DFT results

At the r2SCAN+U level, CaCrO3 (space group P-1) shows an average spin moment per Cr atom including induced moments of 2 Bohr magnetons.
At the r²SCAN level, La2Cu4AgGa3 (space group P-4m2) shows a computed E_gap of 0.00 eV.